{"compound": "SiHCl2 on Cu(111)", "method": "rev-vdW-DF2", "shortest bond from adsorbate Si to surface Cu [Å]": 2.28, "shortest bond from adsorbate H to surface Cu [Å]": 1.73, "Cl-Si bond length within the adsorbate [Å]": 2.09, "Si-H bond length within the adsorbate [Å]": 1.61}